Calculated properties

| Compound | Symmetry | Case | Functional | Remark | Result |
|---|---|---|---|---|---|
| surface reaction HN(CH₃)₂(ads) → N(CH₃)₂(ads) + H(ads) on C49-TiSi₂(021) with Si termination (lattice parameters a < c < b) | - | - | harmonic transition-state theory on rev-vdW-DF2 | this method missed its lab check on barriers | log10 of the forward rate coefficient in s⁻¹ at 200 °C 4.8; log10 of the forward rate coefficient in s⁻¹ at 300 °C 6.2; log10 of the forward rate coefficient in s⁻¹ at 400 °C 7.1; log10 of the site-normalized backward rate constant in s⁻¹ at unit coverages, 300 °C 1.4; reactive sticking coefficient at 300 °C (log10) -1.6 |
| α-cristobalite SiO2(101) with 4.9 single silanols per nm² | - | band of the Si-O stretch of OH bonded to Hf and Si (mixed with the motion of the slab's own bonds; one mode per cell) at the reacting site after the step O-HfCl3* + NH3 → O-HfCl2(NH2)* + HCl (earlier: HfCl4 binds at O-H and loses Cl as HCl), 1.6 nm² cell | GGA-PBEsol | not checked against measurements; the product may have lower forms; rough, from few k-points | in-plane IR intensity per cell (x + y) 200 km/mol |
| zinc-blende InP | F-43m | interstitial W, with the pure elements as reservoirs | HSE | a lower state may be missing; a hybrid suits this metal reservoir poorly; not checked against measurements | ΔHf (EF = E_VBM + Eg/2) 4.90 eV; ground-state defect charge for EF − EV = Eg/2 2 e; formation energy at the VBM for charge state +4 2.89 eV; formation energy at the VBM for charge state +3 3.08 eV; formation energy at the VBM for charge state +2 3.48 eV; formation energy at the VBM for charge state +1 4.37 eV |
| (3-aminopropyl)triethoxysilane adsorbed on bare Cu(111) | - | molecular adsorption, coverage 0.67 nm⁻² | vdW-DF2 | the same calculation in r2SCAN+rVV10 missed its lab check | electronic adsorption energy ΔE_ads, exothermic negative -1.19 eV |